Simulation summary

| formula | case | method | remark | result |
|---|---|---|---|---|
| a-InGaZnO (In:Ga:Zn = 1:3:6) | In atom (neighbours O at 2.17, 2.17, 2.18, 2.19, 2.25 and 2.25 Å; nearest metal Zn at 2.98 Å; 4.71 Å from the defect) at an O vacancy (charge +1; the missing O was bonded to 4 Zn; nearest metals Zn at 1.9 Å, Zn at 2.0 Å, Zn at 2.3 Å, Zn at 2.5 Å and Zn at 2.6 Å) | LAK on r²SCAN geometries | a learned potential made the glass; it may ionize in a larger cell; this form is never the stable one in HSE06 | net s spin on the atom (in its PAW sphere) 0.004 electrons; net p spin on the atom (in its PAW sphere) 0.000 electrons; net d spin on the atom (in its PAW sphere) 0.000 electrons |
| H-terminated Si(001)-(2×1) apart from the reaction site, with one Ga atom in the nearest equivalent top-layer site not bonded to the reaction site | reaction Cl* + H* → HCl(g) (recombinative desorption) at neighbouring atoms of two dimers in one row (Si-Cl and Si-H), no H on Ga, 2.36 nm² cell | rev-vdW-DF2//r²SCAN+rVV10 | not checked against measurements | reaction energy (to the separated products) 3.09 eV |
| bare Cu(111) surface | band of the C-H stretch of CH bonded to two C (4 modes per cell) at the reacting site after the step aniline → NHPh* + H* (aniline dissociates at a bond to H), 0.9 nm² cell | rev-vdW-DF2 | such values missed their lab check in r2SCAN+rVV10; the product may have lower forms | harmonic wavenumber (intensity-weighted mean) 3088 cm-1 |
| (001)-oriented polar orthorhombic Hf0.5Zr0.5O2 (space group Pca2_1) between short-circuited (110)-oriented molybdenum electrodes | 8 cation planes thick, ordered alloy, bcc Mo strained to fit the film, abrupt single-domain model, polarization counted from cubic fluorite, with Ti in place of all the outermost cations at its top interface, polarized toward the top interface, planes counted from the interface that the polarization points away from | r²SCAN+rVV10 | not checked against measurements | out-of-plane polar cation-anion offset in cation plane 2 0.29 Å; out-of-plane polar cation-anion offset in cation plane 3 0.31 Å; out-of-plane polar cation-anion offset in cation plane 4 0.31 Å; out-of-plane polar cation-anion offset in cation plane 5 0.32 Å; out-of-plane polar cation-anion offset in cation plane 6 0.32 Å; out-of-plane polar cation-anion offset in cation plane 7 0.33 Å |
| r-TiO2 (rutile phase) | (100) film at -3% biaxial strain, space group Pnnm, the ideal rutile cell's axes | DFT-LDA | the same calculation in PBEsol on the r2SCAN+rVV10 structure missed its lab check | optical permittivity along a 7.50; optical permittivity along b 7.06; optical permittivity along c 8.81 |
| the gas-phase reaction Si(OMe)3(OEt) → SiH(OMe)3 + MeCHO | - | ωB97M(2)//PBE0-D3(BJ) | not checked against measurements | reaction enthalpy at 298 K 181.4 kJ/mol |
| amorphous SiOCN with 11% H (modelled as Si40O40N18C10H14) | one He atom, at one cell's bottleneck, in a ring of 9 Si, 6 N and 3 O atoms, centred 1.66 Å from the nearest atom of the undisturbed glass, closest contact He to H 1.85 Å | transition-state theory on r²SCAN+rVV10 | not checked against measurements; the glass is a bond-switching model; uncertain by an order of magnitude or more; a real film may be far more permeable | log10 of the permeability in mol/(m s Pa) (that cell's, dilute gas, 25 °C) -17.2; log10 of the permeability in mol/(m s Pa) (that cell's, dilute gas, 200 °C) -15.7; log10 of the permeability in mol/(m s Pa) (that cell's, dilute gas, 400 °C) -14.9 |
| dissociation of adsorbed SiF4 into adsorbed SiF3 and F on Mo(111) | - | rev-vdW-DF2 | not checked against measurements | reaction energy (each species adsorbed separately) -1.59 eV |
| SiF4* → SiF3* + F* on Si/Ti-terminated Ti5Si3(0001) | - | harmonic transition-state theory on r²SCAN+rVV10//rev-vdW-DF2 | the same calculation in rev-vdW-DF2 missed its lab check on barriers; run without spin, with rev-vdW-DF2's change with spin added; the program warned about an electronic state; the barrier may be too low, as DFT didn't follow the whole path | log10 of the forward rate constant in s⁻¹ (200 °C) 11.2; log10 of the forward rate constant in s⁻¹ (300 °C) 11.5; log10 of the forward rate constant in s⁻¹ (400 °C) 11.8; log10 of the backward rate constant in s⁻¹ (300 °C, per site at unit coverages) -1.7; log10 of the reaction probability per collision from the gas (300 °C) 0.0 |
| amorphous Al3O3N | one H2 molecule, at one cell's bottleneck, in a ring of 4 Al, 1 N and 3 O atoms, centred 0.94 Å from the nearest atom of the undisturbed glass, closest contact H to O 1.60 Å, at the transition state | r²SCAN+rVV10 | a learned potential made the glass; bonds of the glass change; for the intact gas, which may also react with the glass | harmonic wavenumber of the guest with the glass held still (highest mode) 4040 cm-1; harmonic wavenumber of the guest with the glass held still (2nd highest mode) 1340 cm-1; harmonic wavenumber of the guest with the glass held still (3rd highest mode) 1160 cm-1; harmonic wavenumber of the guest with the glass held still (4th highest mode) 820 cm-1; harmonic wavenumber of the guest with the glass held still (5th highest mode) 610 cm-1 |
| amorphous InGaZnO4 of low density (5.24 g/cm³) | Ga atom (bonded to 5 O; to 4 O without the defect; 3.78 Å from the defect) at an O vacancy (charge 0; the missing O was bonded to 2 In and 1 Zn; nearest metals In at 1.6 Å, In at 1.7 Å, Zn at 2.2 Å, Ga at 3.2 Å and Zn at 3.3 Å) | HSE06 on r²SCAN geometries | such values missed their lab check; a learned potential made the glass | quadrupole coupling C_Q of ⁷¹Ga 19.0 MHz |
| the reaction Al(C2H5)3F* → Al(C2H5)3* + F* on Al/Rh-terminated RhAl(110) | - | harmonic transition-state theory on rev-vdW-DF2 | this method missed its lab check on barriers; a bond is so stretched that an adsorbate may be little more than its pieces | log10 of the forward rate constant in s⁻¹ (200 °C) 7.7; log10 of the forward rate constant in s⁻¹ (300 °C) 8.6; log10 of the forward rate constant in s⁻¹ (400 °C) 9.2 |
| gallium monoarsenide | P incorporated on the Ga sublattice (P(Ga)), neutral, 1e20 defects/cm³ | HSE06 (partly with r²SCAN force constants) + T-matrix and Boltzmann transport | the same calculation in r2SCAN missed its lab check; from a small supercell, whose images affect the defect strongly; the force constants are rough | mean phonon-defect scattering rate from the force-constant change alone (0.5 THz) 1.3 ns⁻¹; mean phonon-defect scattering rate from the force-constant change alone (1 THz) 65 ns⁻¹; mean phonon-defect scattering rate from the force-constant change alone (1.5 THz) 290 ns⁻¹; mean phonon-defect scattering rate from the force-constant change alone (2 THz) 110 ns⁻¹; mean phonon-defect scattering rate from the force-constant change alone (3 THz) 46 ns⁻¹; mean phonon-defect scattering rate from the force-constant change alone (4 THz) 28 ns⁻¹ |
| freestanding HfO2 membrane with (101) faces and 5 cation layers, derived from the tetragonal P42/nmc polymorph | indexed on a 3.6 × 3.6 × 5.2 Å cell, with 1 HF taken up on each face per 45 Å² cell | r²SCAN on r²SCAN+rVV10 geometries | not checked against measurements; sensitive to the arrangement of H | magnitude of the difference between its faces' vacuum levels 0.00 eV |
| a-Ga-Zn-O (cation ratio Ga:Zn = 1:5) | O atom (bonded to 1 Ga and 3 Zn; 3.20 Å from the defect) at an O vacancy holding one H (charge -1; as H on metal; the missing O was bonded to 1 Ga and 2 Zn; nearest metals Zn at 1.8 Å, Zn at 2.1 Å, Zn at 2.7 Å, Zn at 2.7 Å and Ga at 2.9 Å) | r²SCAN | not checked against measurements; a learned potential made the glass; metals trap two of the electrons, and in HSE06 such forms are almost never as stable as charge +1; without the cell's charged background, about 0.2 eV higher per unit of positive charge; with the core hole its sign may differ | initial-state O 1s binding-energy shift (relative to its element's mean in the defect-free film) 0.38 eV; initial-state O 1s binding-energy shift (relative to the same atom without the defect) -0.16 eV |
| Si(111), with one F on each top Si atom | Cl atom (bonded to Si of the surface) of reacted HfCl4 (split into Cl3FHf (with F from the slab, on F) and Cl (on Si)), coverage 0.87 per nm² | r²SCAN+rVV10 | an idealized termination; other products may be lower | bond length Cl-Si (to the surface) 2.08 Å; height above the adsorbate-free surface's top heavy atom 0.5 Å |